crystal, symmetry, system, method, remark, result
RuAl8 intermetallic, -, "slab model of the (100) surface, around 13 Å thick, {110} surface in the parent cubic setting", N12, -, WF 3.7 eV
potassium scandium indium bromide KScIn2Br6, "R3, No. 146", -, r2SCAN, -, a 8.021 Å; unit-cell parameter c 19.26 Å
BaMgAg, P4/nmm, "neutral Ag vacancy, 24-atom cell, from the pure elements", LDA, doubtful: it includes the strain energy of another functional's geometry, formation energy 1.1 eV
Mg2Hg4MnZnTe8, "I-42m, No. 121", -, BEEF-vdW, doubtful: it includes the strain energy of another functional's geometry, E_f -0.3 eV atom⁻¹
MoSeTe, "Pnnm, No. 58", "2D sheet, thickness of 3 layers", HSE06+D3, -, mean nearest-neighbor separation 2.570 Å; distance between the outermost atomic planes 17.53 Å; mean layer spacing 6.900 Å
HfTaS2Te2, "P3m1, No. 156", "neutral sulfur vacancy (next to 3 Ta), simulation box of 24 atoms", HSE06+D3(BJ), -, mean density of states in a window of roughly ±0.4 eV centred on E_F 0.199 states/eV per atom
Li2CdGeO4, Pmn21, "Ga substituting for Ge, 1 in 4", PBEsol, -, calculated widest band gap in the vicinity of the Fermi level 2.356 eV; calculated energy separation between the highest filled and lowest empty states 0.000 eV
ordered Hf0.5Zr0.25Ti0.25S2, "P3m1, No. 156", "neutral sulfur vacancy (site 8 of 8), 36 atoms per supercell, pure elements as reference", r2SCAN-L, doubtful: it includes the strain energy of another functional's geometry, formation energy 4.2 eV
uranium iridium silicide UIrSi3, "I4mm, No. 107", -, PBEsol+SOC, doubtful, mean density of states in a window of roughly ±0.2 eV centred on E_F 1.213 states/eV per atom; maximum atom-resolved spin moment 1.448 μB; largest orbital moment magnitude on any atom 1.938 μB
HgS, P42/mnm, "In substituting for Hg, 1 in 16", r2SCAN, doubtful, ΔE_sub -0.9 eV
SrEuAu2Zn4Ge2, "Amm2, No. 38", -, rev-vdW-DF2+U, doubtful: it includes the strain energy of another functional's geometry, mixing energy relative to EuAuZn2Ge and SrAuZn2Ge in the I4mm structure -0.405 meV atom⁻¹
Ca3Ag2Zn, Cmmm, "neutral H interstitial, 24-atom cell, from the pure elements", SG4, doubtful: it includes the strain energy of another functional's geometry, formation energy -0.3 eV